Simulation summary

[rev-vdW-DF2] N2(ads) → 2 N(ads) on Rh(211) covered with 9.4 NH nm⁻², A = 1.07 nm² (remark: not checked against measurements; the layer rearranges into a higher form than its reference, and a lower one may exist): reaction energy (each species adsorbed separately) = 1.98 eV